LiCrP2O7 (P21) / r2SCAN+U / ⟨μ$_{spin}$(Cr)⟩ including induced moments: 3 Bohr magnetons
monoclinic BaCu$_{2}$(AsO$_{4}$)$_{2}$ (No. 14) / r2SCAN / ⟨μ$_{spin}$(Cu)⟩ including induced moments: 1 Bohr magnetons
hexagonal EuRh$_{3}$B$_{2}$ (No. 191) / r2SCAN+U / ⟨μ$_{spin}$(Eu)⟩ including induced moments: 7.05 Bohr magnetons
triclinic Cu$_{5}$Mn$_{2}$(PO$_{4}$)$_{4}$(OH)$_{2}$ (No. 2) / r2SCAN+U / ⟨μ$_{spin}$(Mn)⟩ including induced moments: 5 Bohr magnetons
YCo4Ge2 (P42/mnm) / r2SCAN / ⟨μ$_{spin}$(Co)⟩ including induced moments: 1.52 Bohr magnetons
MgTaCo4 (F-43m) / r2SCAN / ⟨μ$_{spin}$(Co)⟩ including induced moments: 1.27 Bohr magnetons
K2OsBr6 (I4/mmm) / r2SCAN+rVV10 / ⟨μ$_{spin}$(Os)⟩ including induced moments: 2 Bohr magnetons
orthorhombic Ca$_{2}$MnTe$_{3}$ (No. 63) / r2SCAN / ⟨μ$_{spin}$(Mn)⟩ including induced moments: 4.9 Bohr magnetons
orthorhombic GdBe$_{2}$B$_{4}$O$_{8}$(BO$_{3}$) (No. 33) / r2SCAN / ⟨μ$_{spin}$(Gd)⟩ including induced moments: 7 Bohr magnetons
erbium iron borate (No. 155) / r2SCAN+U / ⟨μ$_{spin}$(Fe)⟩ including induced moments: 5 Bohr magnetons
rhombohedral Zn$_{2}$MnF$_{6}$ (No. 146) / r2SCAN+U / ⟨μ$_{spin}$(Mn)⟩ including induced moments: 5 Bohr magnetons
cubic ScCrF$_{6}$ (No. 225) / r2SCAN+U / ⟨μ$_{spin}$(Cr)⟩ including induced moments: 3 Bohr magnetons
K2ReCl5F (I4mm) / r2SCAN+rVV10 / ⟨μ$_{spin}$(Re)⟩ including induced moments: 3 Bohr magnetons
beta-NiB$_{4}$O$_{7}$ / r2SCAN+U / ⟨μ$_{spin}$(Ni)⟩ including induced moments: 2 Bohr magnetons
SrNbF6 (C2) / r2SCAN / ⟨μ$_{spin}$(Nb)⟩ including induced moments: 1 Bohr magnetons
monoclinic LaMnInSe$_{3}$ (No. 11) / r2SCAN / ⟨μ$_{spin}$(Mn)⟩ including induced moments: 4.85 Bohr magnetons